Calculated properties

Triethylaluminium adsorbed on a full inhibitor layer of aniline (bound by aniline → C6H6N* + ½ H2; 2.7 per nm²) on bare (110) face of tungsten (1.48 nm² periodic slab, gas held at 10 Pa) was studied in transition-state theory on optB88-vdW//r2SCAN+rVV10 (remark: not checked against measurements; with estimated vibrations), where its log10 of the equilibrium fractional coverage by the intact molecule, ignoring reactions (250 °C) equals -2.5.
Tricarbonyl(trimethylenemethane)ruthenium adsorbed on a full inhibitor layer of isopropanol (bound by iPrOH → C3H7O* + ½ H2; 5.0 per nm²) on clean (100) surface of TiN (1.78 nm² periodic slab, gas held at 10 Pa) was studied in transition-state theory on rev-vdW-DF2//r2SCAN+rVV10 (remark: not checked against measurements; its electronic state is in doubt; with estimated vibrations), where its log10 of the equilibrium fractional coverage by the intact molecule, ignoring reactions (250 °C) equals -10.8.
Within transition-state theory on ωB97M-V//r2SCAN+rVV10, (cyclopentadienyl)tris(dimethylamido)hafnium adsorbed on a full inhibitor layer of 1-octanethiol (bound by OctSH + OH* → C8H17S* + H2O; 4.2 per nm²), less one molecule per cell, on amorphous HfO2 with 6.7 OH per nm² (1.19 nm² cell, gas at 10 Pa) (remark: not checked against measurements; one patch of a glass that a learned potential made; with estimated vibrations) is found to have a log10 of the equilibrium fractional coverage by the intact molecule, ignoring reactions (250 °C) of -5.6.
Within transition-state theory on HSE06-D3(BJ)//r2SCAN+rVV10, H2 adsorbed on amorphous SiO2 with 4.1 OH per nm², carrying the product of O-H* + Mo(MeCp)(CO)2(NO) → O-Mo(CO)2(NO)* + MeCpH (1.45 nm² periodic slab, gas held at 10 Pa) (remark: not checked against measurements; one patch of a glass that a learned potential made; the slab has a lower form) is found to have a log10 of the equilibrium fractional coverage by the intact molecule, ignoring reactions (250 °C) of -7.7.
Within transition-state theory on rev-vdW-DF2//r2SCAN+rVV10, bis(cyclopentadienyl)ruthenium adsorbed on Ru(0001), with a full layer of H in fcc hollows (1.01 nm² cell, gas at 10 Pa) (remark: not checked against measurements; another reaction may be faster) is found to have a log10 of the equilibrium fractional coverage by the intact molecule, ignoring reactions (250 °C) of -7.8.
(cyclopentadienyl)tris(dimethylamido)hafnium adsorbed on a full inhibitor layer of butanoic acid (bound by nPrCOOH → C4H7O2* + ½ H2; 6.1 per nm²) on bare Cu(111) (1.48 nm² cell, gas at 10 Pa) was studied in transition-state theory on rev-vdW-DF2//r2SCAN+rVV10 (remark: not checked against measurements; with estimated vibrations), where its log10 of the equilibrium fractional coverage by the intact molecule, ignoring reactions (250 °C) equals -11.5.